Computed values

| crystal | system | method | remark | cohesive energy per atom of the adsorbed cluster, including its bonding to the surface, vs. free atoms (positive = bound) [eV] |
|---|---|---|---|---|
| Nb_5 supported on CH3-passivated Si(111), every top-layer Si atom capped by a single CH3 | lowest form found, unreacted with the surface | DFT-PBEsol | the same calculation in r2SCAN+rVV10 missed its lab check; may include a change of the surface itself; rests on an intact structure that is metastable against reacting with the surface; the program warned about an electronic state; a cluster changed between flat and heaped in this method; the flat form isn't level | 4.58 |
| Nb_6 on the (101) surface of α-cristobalite SiO2 bearing 4.9 F atoms per nm² | lowest form found, unreacted with the surface | rev-vdW-DF2 | the same calculation in r2SCAN+rVV10 missed its lab check; rests on an intact structure that is metastable against reacting with the surface; the program warned about an electronic state | 4.76 |
| a 4-atom Sn cluster on monolayer MoTe2 | lowest form found, unreacted with the surface | DFT-PBEsol | the same calculation in r2SCAN+rVV10 missed its lab check; the program warned about an electronic state | 2.71 |